DFT results

BaSr3Ti2O8 in Amm2 by DFT-HSE06 -> mean atomic volume 13.9 Å³ per atom
Be2SnSiAs4 in I-4 by r2SCAN+rVV10 -> mean atomic volume 20.4 Å³ per atom
Au2TaTi2HfN2 in P2_1/m by DFT-r2SCAN -> mean atomic volume 14.4 Å³ per atom
Rh3KO6 in Cmcm by DFT-r2SCAN -> mean atomic volume 15.1 Å³ per atom